Computed values

HSE06 gives a regular C-C bond with added S near the interface of SiO$_{2}$ on the polar faces of 4H-SiC (model 4) (4H-SiC(0001) Si-face/SiO$_{2}$, interface no. 1, 1.1 Å on the semiconductor side) (remark: one site in one model; a metastable level; the defect moves or rebonds away from this site; this method missed its lab check) an E(+2/+1) − E$_{V}$ in terms of the 4H-SiC valence band edge of 0.23 eV and an E(+1/0) − E$_{V}$ in terms of the 4H-SiC valence band edge of 0.13 eV.